Calculated properties

- InTlCs2I4 (P2/m): r2SCAN average electron effective mass 0.47 mₑ
- Cs4Si2AsP3 (Cm): HSE06 average electron effective mass 0.52 mₑ
- YBiCu2O4 (P-6m2), 2 + 2 superlattice: r2SCAN average electron effective mass 0.59 mₑ
- Pb3S2Br2 (C2/m): PBEsol average electron effective mass 0.30 mₑ
- Mg2Al2S3Te2 (P-3m1): rVV10 average electron effective mass 0.34 mₑ
- AuNa4Br2Cl (P2/m): TASK average electron effective mass 0.42 mₑ
- PbZrSr2O6 (Pm): PBEsol average electron effective mass 0.64 mₑ
- W2MoN6 (C222): optB88-vdW average electron effective mass 0.25 mₑ